amorphous In-Ga-O with In:Ga = 2:1, O atom (neighbours In at 2.02 Å (which has 5 O), In at 2.04 Å (5 O), In at 2.14 Å (6 O)), defect-free, quenched sample 6, 1 eV broadening, energy scale calibrated to ZnO's measured peak
functional: r2SCAN with a full core hole
remark: such values missed their lab check; a learned potential made the glass
O K-edge XANES onset energy at σ = 0.25 Mb: 531.31 eV
spectral centroid E_c of the oxygen K-edge absorption in the range 528 to 548 eV: 538.33 eV
location of the 1st of 4 maxima in the O K-edge absorption cross-section: 532.9 eV
O K-edge absorption peak energy (2nd of 4 peaks): 536.7 eV
energy position of peak 3 of 4 in the O K-edge absorption spectrum: 538.7 eV
O K-edge XAS peak position (4th of 4 peaks): 546.5 eV

amorphous Ga-Zn-O with Ga:Zn = 2:1, O atom (neighbours Ga at 1.84 Å (which has 4 O), Ga at 1.87 Å (4 O), Ga at 1.88 Å (4 O)), defect-free, quenched sample 1, 1 eV broadening, energy scale calibrated to ZnO's measured peak
functional: r2SCAN with half a core hole
remark: such values missed their lab check; a learned potential made the glass
O K-edge XANES onset energy at σ = 0.25 Mb: 533.54 eV
spectral centroid E_c of the oxygen K-edge absorption in the range 528 to 548 eV: 539.45 eV
location of the 1st of 3 maxima in the O K-edge absorption cross-section: 536.1 eV
O K-edge absorption peak energy (2nd of 3 peaks): 538.8 eV
energy position of peak 3 of 3 in the O K-edge absorption spectrum: 547.0 eV

amorphous In-Ga-Zn-O (In:Ga:Zn = 2:1:3), O atom (neighbours Zn at 1.95 Å (which has 4 O), Zn at 2.02 Å (5 O), Zn at 2.11 Å (5 O), In at 2.19 Å (5 O)), defect-free, quenched sample 2, 1 eV broadening, energy scale calibrated to ZnO's measured peak
functional: r2SCAN with half a core hole
remark: such values missed their lab check; a learned potential made the glass
O K-edge XANES onset energy at σ = 0.25 Mb: 531.68 eV
spectral centroid E_c of the oxygen K-edge absorption in the range 528 to 548 eV: 538.76 eV
location of the 1st of 3 maxima in the O K-edge absorption cross-section: 534.8 eV
O K-edge absorption peak energy (2nd of 3 peaks): 541.5 eV
energy position of peak 3 of 3 in the O K-edge absorption spectrum: 546.4 eV

low-density non-crystalline InGaZnO4 (mass density 5.24 g/cm³), O atom (neighbours Ga at 1.85 Å (which has 4 O), Ga at 1.86 Å (4 O), In at 2.14 Å (5 O)), defect-free, quenched sample 7, 1 eV broadening, energy scale calibrated to ZnO's measured peak
functional: r2SCAN with a full core hole
remark: such values missed their lab check; a learned potential made the glass
O K-edge XANES onset energy at σ = 0.25 Mb: 532.28 eV
spectral centroid E_c of the oxygen K-edge absorption in the range 528 to 548 eV: 538.62 eV
location of the 1st of 3 maxima in the O K-edge absorption cross-section: 536.5 eV
O K-edge absorption peak energy (2nd of 3 peaks): 541.0 eV
energy position of peak 3 of 3 in the O K-edge absorption spectrum: 546.3 eV

amorphous In-Zn-O with In:Zn = 5:1, O atom (neighbours In at 2.12 Å (which has 6 O), In at 2.15 Å (5 O), In at 2.16 Å (6 O), In at 2.22 Å (6 O)), defect-free, quenched sample 1, 1 eV broadening, energy scale calibrated to ZnO's measured peak
functional: r2SCAN with half a core hole
remark: such values missed their lab check; a learned potential made the glass
O K-edge XANES onset energy at σ = 0.25 Mb: 531.48 eV
spectral centroid E_c of the oxygen K-edge absorption in the range 528 to 548 eV: 538.48 eV
location of the 1st of 2 maxima in the O K-edge absorption cross-section: 533.2 eV
O K-edge absorption peak energy (2nd of 2 peaks): 538.4 eV